According to DFT-r2SCAN, hexagonal Ni$_{3}$In$_{2}$Sn [No. 191] has a width of the energy range where the principal components of Re ε differ in sign of 0.00 eV and an average interband dielectric loss factor ε″ over the 800–2500 nm band of 30. According to DFT-r2SCAN, hexagonal Mg$_{14}$NiSn [No. 187] has a width of the energy range where the principal components of Re ε differ in sign of 0.00 eV and an average interband dielectric loss factor ε″ over the 800–2500 nm band of 72. At the DFT-r2SCAN level, tetragonal Ba$_{2}$Ag$_{7}$Zn [No. 115] shows a width of the energy range where the principal components of Re ε differ in sign of 0.00 eV and an average interband dielectric loss factor ε″ over the 800–2500 nm band of 36. At the r2SCAN+rVV10 level, monoclinic Y$_{4}$GeSbTe$_{2}$ [No. 10] shows a width of the energy range where the principal components of Re ε differ in sign of 0.00 eV and an average interband dielectric loss factor ε″ over the 800–2500 nm band of 2.1.